DFT results

crystal	space group	system	functional	remark	result
Y4AsSe3	I4/mmm	N substituting for Se (site 1 of 2), 1 in 12	r2SCAN	-	density of states within about 0.4 eV of the Fermi level 0.373 states/eV per atom
NiAl3	Pmmm	Cu_Ni, sublattice concentration 1/8	r2SCAN	-	density of states within about 0.4 eV of the Fermi level 0.377 states/eV per atom
MnFe3PdNi	Pm	Co substituting for Pd, 1 in 6	r2SCAN+rVV10	-	density of states within about 0.4 eV of the Fermi level 0.664 states/eV per atom; spin polarisation near the Fermi level -59.81 %
α-NiS	P63/mmc	under -1.5% of biaxial strain in the (0001) plane	r2SCAN	-	density of states within about 0.4 eV of the Fermi level 0.700 states/eV per atom
PdNb2S6	C2/m	neutral H_i, cell size N_atoms = 27	r2SCAN+rVV10	-	density of states within about 0.4 eV of the Fermi level 0.168 states/eV per atom
Ni3In	P6_3/mmc	Zr_In, sublattice concentration 1/6	HSE06	-	density of states within about 0.4 eV of the Fermi level 0.378 states/eV per atom; spin polarisation near the Fermi level -17.49 %; largest spin moment on one atom 0.662 μB
ZnMnAsO	P4mm	-	PBEsol	doubtful	density of states within about 0.4 eV of the Fermi level 0.372 states/eV per atom
CaY2Au2CuIn3	Cm	Pd_Au, sublattice concentration 1/6	SOGGA11	-	density of states within about 0.4 eV of the Fermi level 0.492 states/eV per atom
LaCo2BP	I4mm	neutral B-on-P antisite, 25-atom cell	r2SCAN-L	-	density of states within about 0.4 eV of the Fermi level 0.611 states/eV per atom
NbNiSi2	P4/nmm	neutral V_Si (4-fold site), cell size N_atoms = 32	OFR2	-	density of states within about 0.4 eV of the Fermi level 0.584 states/eV per atom; net spin moment of the cell 0.005 μB; largest spin moment on one atom 0.001 μB
ScCu3Ga2	P63/mmc	-	r2SCAN+SOC	-	density of states within about 0.4 eV of the Fermi level 0.345 states/eV per atom
NbPd3Au5	Imm2	-	PBEsol	-	density of states within about 0.4 eV of the Fermi level 0.657 states/eV per atom; energy of mixing from NbPd8 and NbAu8 in the I4/mmm structure -60.40 meV/atom
Hf2Ta2C3	R3m	-	r2SCAN	doubtful: the average over energy may be far from the value at the Fermi level itself, and can even change the other way	density of states within about 0.4 eV of the Fermi level 0.383 states/eV per atom
IrCoZn6	Pmm2	Ga_Zn (site 1 of 4), sublattice concentration 1/24	r2SCAN	-	density of states within about 0.4 eV of the Fermi level 0.415 states/eV per atom
CaNi2Zn3	P6/mmm	-	HSE12s	-	density of states within about 0.4 eV of the Fermi level 0.400 states/eV per atom
CaY2Pd	P4/mmm	Sc substituting for Y, 1 in 16	HISS	-	density of states within about 0.4 eV of the Fermi level 0.709 states/eV per atom
Ti4Cu5Ag7	P-43m	-	r2SCAN-L	-	density of states within about 0.4 eV of the Fermi level 0.784 states/eV per atom
MoIr3	P6_3/mmc	Y_Mo, sublattice concentration 1/6	PBEsol	-	density of states within about 0.4 eV of the Fermi level 0.546 states/eV per atom
MoP	P3m1	Ge_Mo, sublattice concentration 1/18	LDA	-	density of states within about 0.4 eV of the Fermi level 0.435 states/eV per atom
Hf2MnPd9	P4/mmm	neutral V_Pd (site 3 of 4), cell size N_atoms = 24	HSE06	-	density of states within about 0.4 eV of the Fermi level 0.225 states/eV per atom; spin polarisation near the Fermi level 0.18 %; net spin moment of the cell 9.271 μB; largest spin moment on one atom 4.551 μB
PtPd4Cu3	Pmma	neutral V_Pd (site 2 of 2), cell size N_atoms = 32	r2SCAN	-	density of states within about 0.4 eV of the Fermi level 0.902 states/eV per atom
TiPtAl	P6_3/mmc	-	OFR2	-	density of states within about 0.4 eV of the Fermi level 0.734 states/eV per atom
La4SnPTe2	P2/m	neutral P_Te (site 2 of 2), cell size N_atoms = 32	r2SCAN	-	density of states within about 0.4 eV of the Fermi level 0.318 states/eV per atom
Rh4Zn2SnSi	P4/mmm	-	r2SCAN	-	density of states within about 0.4 eV of the Fermi level 0.305 states/eV per atom